According to RPBE//rev-vdW-DF2, CH3CH(CH3)OH* dissociation into CH3C(CH3)OH* + H* on the Rh(111) surface at an acac coverage of 1.9 nm⁻² (1.57 nm² cell, acac: acetylacetonate) (remark: the barrier may be too high, as the path starts above the reactants' lowest state; the reactant is unbound in this method, so this means little) has a transition-state energy relative to the adsorbed reactant of 1.38 eV.

According to optB88-vdW//rev-vdW-DF2, CH3CH(CH3)OH* → CH3C(CH3)OH* + H* on Ru(0001) precovered with 2.0 CH2CHCHCH2/nm² (supercell area of 1.02 nm²) (remark: the same calculation in rev-vdW-DF2 missed its lab check on clean surfaces' barriers) has a transition-state energy relative to the adsorbed reactant of 1.02 eV and a transition-state destabilisation relative to the clean surface, both energies referenced to the gas (positive = less stable) of 0.24 eV.

At the optB88-vdW//rev-vdW-DF2 level, the reaction Ti(CH2)* → Ti* + CH2* on Si/Ti-terminated C54-TiSi2(131) (axes a < b < c) (remark: the same calculation in rev-vdW-DF2 missed its lab check) shows a transition-state energy relative to the adsorbed reactant of 0.38 eV.

According to rev-vdW-DF2, the dissociation of adsorbed HN(CH3)2 into adsorbed N(CH3)2 and H on the Al/Ru-terminated RuAl(110) surface (remark: this method missed its lab check) has a transition-state energy relative to the adsorbed reactant of 1.07 eV and a transition-state energy relative to the gas-phase reactant of -0.21 eV.

At the optB88-vdW//rev-vdW-DF2 level, the reaction SiH3CH3* → SiH2CH3* + H* on Si-terminated NbSi2(10-12) precovered with 16.3 F per nm² (1.53 nm² cell) (remark: the same calculation in rev-vdW-DF2 missed its lab check on clean surfaces' barriers; the surface itself rearranges; it may split as it lands; the layer has a lower arrangement that the search missed; the layer rearranges into a higher form than its reference, and a lower one may exist; may include a further rebuilding of the surface) shows a transition-state energy relative to the adsorbed reactant of 1.65 eV.

According to optB88-vdW//rev-vdW-DF2, the reaction Co(tmeda)Cl2* → Co(tmeda)Cl* + Cl* on Co/Si-terminated CoSi(100) precovered with 3.8 I per nm² (1.56 nm² cell, tmeda: tetramethylethylenediamine) (remark: the same calculation in rev-vdW-DF2 missed its lab check on clean surfaces' barriers; the search may have missed a lower arrangement of the layer) has a transition-state energy relative to the adsorbed reactant of 0.41 eV.

According to optB88-vdW//rev-vdW-DF2, the elementary step N(CH3)2* → CH3NCH2* + H* on the Al/Cu-terminated η2-CuAl(001) surface, with cell axes ordered b < c < a (remark: the same calculation in rev-vdW-DF2 missed its lab check; the barrier may be too low, as DFT didn't follow the whole path) has a transition-state energy relative to the adsorbed reactant of 0.81 eV.

At the r²SCAN+rVV10//rev-vdW-DF2 level, the surface reaction Ta(CH3)3Cl2_ad → Ta(CH3)3Cl_ad + Cl_ad on Si-terminated TaSi2(10-12) in the presence of 13.8 coadsorbed H per nm² (supercell area of 1.53 nm²) (remark: the same calculation in rev-vdW-DF2 missed its lab check on clean surfaces' barriers; the surface itself rearranges) shows a transition-state energy relative to the adsorbed reactant of 1.03 eV and a transition-state energy relative to the gas-phase reactant of 0.41 eV.